Simulation summary

Compound & Case & Theory & Result \\
\hline
the reactant complex of the gas-phase reaction Si(CH3)2(N(CH3)2)2 + Si(O)(OSiH3)2 → Si(CH3)2(N(CH3)2)(OSi(OSiH3)2(N(CH3)2)) & singlet; second reactant: a molecular model of a silanone, which is an Si=O; surface modeled: silica & ωB97X-D3(BJ) & entropy change from the isolated reactants at 298 K and 1 bar -228.7 J/(mol K); Hirshfeld charge of the first reactant fragment 0.44 e \\
pre-reactive complex for the silylation reaction MoBr$_4$ + SiH$_4$ → Mo(SiH$_3$)Br$_3$ + HBr in the gas phase & triplet electronic state & ωB97X-D3(BJ) & entropy change from the isolated reactants at 298 K and 1 bar -121.6 J/(mol K); bond length d_Mo–H of the additional bond between the two reacting species 1.98 Å; Mo-H Mayer bond order (extra bond between the reactants) 0.24; Hirshfeld charge of the first reactant fragment -0.05 e; sum of atomic spin populations over the first reactant 1.97 \\
the product complex of the gas-phase ligand exchange AlF3 + AlCl3 → AlClF2 + AlCl2F & singlet & ωB97X-D3(BJ) & entropy change from the isolated reactants at 298 K and 1 bar -161.2 J/(mol K); bond length d_F–Al of the additional bond between the two reacting species 1.81 Å; F-Al Mayer bond order (extra bond between the reactants) 0.62; Hirshfeld charge of the first reactant fragment 0.01 e \\
reactant complex of the gas-phase reaction Si(CH3)3(NHSi(CH3)3) + Si(OH)(OSiH3)3 → Si(CH3)3(OSi(OSiH3)3) + Si(CH3)3(NH2) & singlet; second reactant: a molecular model of a lone silanol; surface modeled: silica & ωB97X-D3(BJ) & entropy change from the isolated reactants at 298 K and 1 bar -222.0 J/(mol K); Hirshfeld charge of the first reactant fragment 0.13 e \\
product complex for the gas-phase ligand-exchange reaction Al(C$_2$H$_5$)$_3$ + BH$_3$ → AlH(C$_2$H$_5$)$_2$ + BH$_2$CH$_2$CH$_3$ & singlet spin state & ωB97X-D3(BJ) & entropy change from the isolated reactants at 298 K and 1 bar -152.6 J/(mol K); bond length d_Al–B of the additional bond between the two reacting species 2.20 Å; Al-B Mayer bond order (extra bond between the reactants) 0.37; bond length d_Al–H of the additional bond between the two reacting species 1.75 Å; Al-H Mayer bond order (extra bond between the reactants) 0.43; Hirshfeld charge of the first reactant fragment 0.15 e \\
reactant complex of the gas-phase reaction Hf(CH3O)3Cp + cyclo[OSiH2OSiH2] → Hf(OSiH2OSiH2OCH3)(CH3O)2Cp & singlet; second reactant: a molecular model of a siloxane ring of two Si; surface modeled: silica & ωB97X-D3(BJ) & entropy change from the isolated reactants at 298 K and 1 bar -198.7 J/(mol K); bond length d_Hf–Si of the additional bond between the two reacting species 3.08 Å; Hf-Si Mayer bond order (extra bond between the reactants) 0.16; bond length d_Hf–H of the additional bond between the two reacting species 2.17 Å; Hf-H Mayer bond order (extra bond between the reactants) 0.22; Hirshfeld charge of the first reactant fragment 0.25 e \\
intermediate of the gas-phase reaction MoOF4 + HOSiH2OSiH2OH → MoO(OSiH2OSiH2OH)F3 + HF & singlet, whose only reacting bonds are the old H-O and the new H-F, off the path; path: proton relay through the neighboring OH; second reactant: a molecular model of a pair of neighbouring silanols; surface modeled: silica & ωB97X-D3(BJ) & entropy change from the isolated reactants at 298 K and 1 bar -183.4 J/(mol K); bond length d_Mo–O of the additional bond between the two reacting species 1.83 Å; Mo-O Mayer bond order (extra bond between the reactants) 1.01; Hirshfeld charge of the first reactant fragment -0.09 e \\
intermediate of the gas-phase oxidative addition RhCp(CO) + CH4 → RhH(CH3)Cp(CO) & singlet state, old and new bonds both present & ωB97X-D3(BJ) & entropy change from the isolated reactants at 298 K and 1 bar -124.7 J/(mol K); Hirshfeld charge of the first reactant fragment -0.04 e \\
reactant adduct in the vapor-phase ligand-exchange step NiCl$_2$ + Si$_2$H$_6$ → NiHCl + SiH$_3$SiH$_2$Cl & triplet electronic state & ωB97X-D3(BJ) & entropy change from the isolated reactants at 298 K and 1 bar -143.5 J/(mol K); bond length d_Ni–Si of the additional bond between the two reacting species 2.69 Å; Ni-Si Mayer bond order (extra bond between the reactants) 0.25; bond length d_Ni–H of the additional bond between the two reacting species 1.84 Å; Ni-H Mayer bond order (extra bond between the reactants) 0.25; Hirshfeld charge of the first reactant fragment -0.26 e \\
reactant complex of the gas-phase reaction Al(CH3CH(CH3)O)(CH3)2 + cyclo[OSiH2OSiH2OSiH2OSiH2] → Al(OSiH2OSiH2OSiH2OSiH2OCH(CH3)2)(CH3)2 & singlet; second reactant: a molecular model of a siloxane ring of four Si; surface modeled: silica & ωB97X-D3(BJ) & entropy change from the isolated reactants at 298 K and 1 bar -234.1 J/(mol K); Hirshfeld charge of the first reactant fragment -0.16 e \\
reactant adduct in the vapor-phase ligand-exchange step MoF$_5$ + SiH$_2$Cl$_2$ → MoClF$_4$ + SiH$_2$ClF & S = 1/2 & ωB97X-D3(BJ) & entropy change from the isolated reactants at 298 K and 1 bar -160.4 J/(mol K); Hirshfeld charge of the first reactant fragment -0.17 e; sum of atomic spin populations over the first reactant 0.99 \\
reactant complex of the gas-phase abstraction Mo(PhEt)2 + OH → Mo(cyclo[C(CHCH3)CHCHCHCHCH])(PhEt) + H2O & doublet; PhEt: ethylbenzene & ωB97X-D3(BJ) & entropy change from the isolated reactants at 298 K and 1 bar -134.0 J/(mol K); bond length d_H–O of the additional bond between the two reacting species 1.80 Å; Hirshfeld charge of the first reactant fragment 0.49 e; sum of atomic spin populations over the first reactant 1.00 \\